First-principles data

## SrPtCuZn (R3m, No. 160)
r2SCAN results
density of states within about 0.2 eV of the Fermi level: 0.355 states/eV per atom
mean Fermi velocity: 6.585 10⁵ m/s
Drude plasma energy (mean over directions): 4.933 eV
Drude plasma energy (in the basal plane): 5.723 eV
resistivity times mean free path, ρλ (mean over directions): 16.37 10⁻¹⁶ Ω m²
resistivity times mean free path, ρλ (in the basal plane): 12.60 10⁻¹⁶ Ω m²

## Ni₆Ge₂Si (P-62m, No. 189), +2% biaxial strain in the (0001) plane, other dimensions held
r2SCAN results
density of states within about 0.2 eV of the Fermi level: 0.333 states/eV per atom

## Ca₂AuGa₃ (Cm, No. 8)
PBEsol results
density of states within about 0.2 eV of the Fermi level: 0.422 states/eV per atom
shear modulus (Hill average): 37.21 GPa
Young's modulus (Hill average): 93.46 GPa
Poisson's ratio (Hill average): 0.256
longitudinal speed of sound in a polycrystal: 4.168 km/s
transverse speed of sound in a polycrystal: 2.388 km/s

## PdCuSbO (P4/nmm, No. 129), on the lattice of PdCuAsO
PBEsol results
density of states within about 0.2 eV of the Fermi level: 0.408 states/eV per atom

## Na₂CuAsTe₄ (I-42m, No. 121)
r2SCAN+SOC results
density of states within about 0.2 eV of the Fermi level: 0.445 states/eV per atom

## Ga₃NPAs (P3m1, No. 156), at 5 GPa
PBEsol results
density of states within about 0.2 eV of the Fermi level: 0.084 states/eV per atom
Drude plasma energy (mean over directions): 1.619 eV
Drude plasma energy (in the basal plane): 1.793 eV
resistivity times mean free path, ρλ (mean over directions): 89.98 10⁻¹⁶ Ω m²
resistivity times mean free path, ρλ (in the basal plane): 75.49 10⁻¹⁶ Ω m²

## MgYSn₂ (I4/mmm, No. 139)
MS-PBEl results
density of states within about 0.2 eV of the Fermi level: 0.436 states/eV per atom
mean Fermi velocity: 6.674 10⁵ m/s

## Rh₃AsP (I2₁2₁2₁, No. 24), +1.6% biaxial strain in the (100) plane
r2SCAN+rVV10+SOC results
density of states within about 0.2 eV of the Fermi level: 0.473 states/eV per atom
energy relative to the unstrained cell: 7.454 meV/atom
mean in-plane stress, positive in tension: 5.069 GPa